CaZnAsCl in #166 by r²SCAN+D3(BJ) => formation energy per atom -1.54 eV/atom
HfTi2Fe3Al6 in Imm2 by vdW-DF-cx (remark: doubtful: it includes the strain energy of another functional's geometry) => formation energy per atom -0.35 eV/atom
Nb₂VN₃ in #38 by r2SCAN => formation energy per atom -1.28 eV/atom
Ti₃Se₅S in #157 by MACE-MPA-0 (machine-learned potential) (remark: doubtful: it includes the strain energy of another functional's geometry) => formation energy per atom -1.15 eV/atom